Computed values

Task: estimate the DFT-r2SCAN result for Zr3HfO8 (Amm2, No. 38) ((001)-plane biaxial strain: -2%).
Answer: volume 10.9 Å³/atom

Q: What does DFT (LDA) give for antifluorite Mg2Ge (Fm-3m, No. 225)?
A: The volume is 20.7 Å³/atom.

Task: estimate the PBE+D3(BJ) result for BiAgPCl (Pmn2_1, No. 31) (uniaxial [100] strain of +0.75%).
Answer: longest distance from Bi to its first shell of neighbours 3.202 Å and mean transverse strain -0.249 %

Q: What does DFT-PBEsol give for SnSi3O8 (C2/m, No. 12) ((010)-plane biaxial strain: -2%)?
A: The lattice constant a is 8.405 Å, the lattice constant b is 5.753 Å, the lattice constant c is 4.272 Å, the density is 5.324 g/cm³, the mean distance to the nearest neighbour is 1.788 Å and the shortest distance from O to its first shell of neighbours is 1.746 Å.